{"compound": "tin(IV) selenide", "space_group": "I-42d, #122", "method": "PET-OMat-S (machine-learned potential)", "bulk modulus [GPa]": 8}
{"compound": "CdB4Ge", "space_group": "Pmmm", "method": "PET-MAD-S 1.6 (machine-learned potential)", "bulk modulus [GPa]": 128}
{"compound": "SnZrS4", "space_group": "P2/m, #10", "method": "rVV10", "bulk modulus [GPa]": 37}
{"compound": "TaTiSi2", "space_group": "P4/mmm, #123", "method": "r2SCAN", "bulk modulus [GPa]": 144}
{"compound": "beta-tin(IV) nitride", "space_group": "P6_3/m, #176", "method": "SevenNet-l3i5 (machine-learned potential)", "bulk modulus [GPa]": 105, "lab value": "Sn3N4 (γ, spinel, Fd-3m): bulk modulus 149 GPa (equation of state)"}
{"compound": "Zr3Hf3N8", "space_group": "R-3m", "method": "PET-OMat-S (machine-learned potential)", "bulk modulus [GPa]": 200}
{"compound": "4H-SiC", "space_group": "P63mc", "system": "started as P63mc", "method": "PBEsol+D3(BJ)", "bulk modulus [GPa]": 225, "lab value": "bulk modulus 220 GPa (4H, 300 K)"}
{"compound": "ZnMg3O4", "space_group": "P4/mmm, #123", "method": "optB88-vdW", "bulk modulus [GPa]": 153}
{"compound": "GaAlSb2", "space_group": "P-4m2", "method": "PBE", "bulk modulus [GPa]": 47}
{"compound": "HgCdSSe", "space_group": "P3m1, #156", "method": "PBEsol", "bulk modulus [GPa]": 55}
{"compound": "Nb3Ta3Sb2", "space_group": "Pmm2, #25", "method": "PET-OMat-S (machine-learned potential)", "bulk modulus [GPa]": 167}
{"compound": "tripotassium phosphide", "space_group": "P6_3/mmc, #194", "system": "at the lattice parameters of K3As", "method": "LDA", "bulk modulus [GPa]": 14}
{"compound": "CdHgZnTe3", "space_group": "Imm2", "method": "Stillinger-Weber (force field)", "bulk modulus [GPa]": 46}
{"compound": "Pt", "space_group": "Fm-3m", "method": "PBE", "bulk modulus [GPa]": 250, "lab value": "bulk modulus 275.3 GPa"}
{"compound": "lithium scandium oxide", "space_group": "R-3m, #166", "method": "SevenNet-l3i5 (machine-learned potential)", "bulk modulus [GPa]": 115}
{"compound": "AlGaIn2O6", "space_group": "R3, #146", "method": "MACE-MPA-0 (machine-learned potential)", "bulk modulus [GPa]": 180}